Simulation summary

Within r²SCAN+rVV10//rev-vdW-DF2, NH3 on CH-precovered Ru(0001) (9.8 CH/nm²) (1.02 nm² cell) (remark: the same calculation in rev-vdW-DF2 missed its lab check on clean surfaces) is found to have an adsorption energy (negative values indicate binding) of -1.18 eV and a change in adsorbate binding energy from the clean surface (positive = weakened, negative = strengthened) of 0.12 eV.

cyclo[CH2CH2CH2CH2CH2] adsorbed on Si-terminated NiSi2(111) was studied in optB88-vdW//rev-vdW-DF2 (remark: the same calculation in rev-vdW-DF2 missed its lab check), where its adsorption energy (negative values indicate binding) equals -0.49 eV and its formation energy referenced to gas-phase CH4 and H2 equals 2.98 eV.

Within RPA+rSE@PBEsol//r²SCAN+rVV10, ZnEt2 adsorbed on hydroxylated α-Al2O3(0001), with 15.3 bridging OH per nm² (coverage 0.73 per nm², intact) (remark: not checked against measurements) is found to have an E_ads (negative for stable adsorption) of -0.83 eV.

adsorbed C2H2 on Cu(111) was studied in optB88-vdW//rev-vdW-DF2 (remark: the same calculation in rev-vdW-DF2 missed its lab check), where its adsorption energy (negative values indicate binding) equals -1.34 eV and its formation energy referenced to gas-phase CH4 and H2 equals 3.09 eV.

Within RPBE-D3//r²SCAN+rVV10, SiHMe3 adsorbed on α-cristobalite SiO2(101) with 4.9 Si-CH3 per nm² (coverage 0.61 per nm², intact) (remark: not checked against measurements) is found to have an E_ads (negative for stable adsorption) of -0.36 eV.

AlCl3 adsorption on NH2- and H-covered Si(100)-2×1, one NH2 and one H per dimer, all NH2 on the same side of the row (coverage 0.85 per nm², intact) was studied in HSE06-D3//r²SCAN+rVV10 (remark: not checked against measurements; counts from the monomer, though the vapour can be largely dimers), where its E_ads (negative for stable adsorption) equals -2.24 eV.

Within RPBE-D3//r²SCAN+rVV10, HF adsorbed on bare zinc-blende ZnS(110) (coverage 0.82 per nm², intact) (remark: the same calculation in r2SCAN+rVV10 missed its lab check) is found to have an E_ads (negative for stable adsorption) of -0.46 eV.

Within rev-vdW-DF2//r²SCAN+rVV10, Ru(EtCp)2 adsorbed on bare anatase TiO2(101) (coverage 0.52 per nm², intact) (remark: not checked against measurements) is found to have an E_ads (negative for stable adsorption) of -0.74 eV.

HfBr4 adsorbed on OH-terminated amorphous HfO2 (6.7 OH nm⁻²) (coverage 0.84 per nm², intact) was studied in RPBE-D3//r²SCAN+rVV10 (remark: not checked against measurements; one small patch, and a learned potential made the glass), where its E_ads (negative for stable adsorption) equals -2.28 eV.

Within rev-vdW-DF2, NH2 adsorbed on TiN(111) with a full monolayer of NH at the next N lattice sites (coverage 1.08 per nm², intact) (remark: not checked against measurements; an idealized termination; at best metastable, as a reacted form is lower in r2SCAN+rVV10; a bond of the surface opens) is found to have an E_ads (negative for stable adsorption) of -1.71 eV.

N2H4 adsorbed on Mo(110) precovered with 6.2 O per nm² (1.12 nm² cell) was studied in rev-vdW-DF2 (remark: this method missed its lab check on clean surfaces), where its adsorption energy (negative values indicate binding) equals -1.65 eV and its change in adsorbate binding energy from the clean surface (positive = weakened, negative = strengthened) equals 0.08 eV.

Within ωB97M-V//r²SCAN+rVV10, BCl3 adsorbed on AlN(0001), with NH2 on three in four of the top Al atoms and NH3 on the rest (coverage 1.00 per nm², intact) (remark: not checked against measurements; the slab has an unscreened polarization field) is found to have an E_ads (negative for stable adsorption) of -0.95 eV.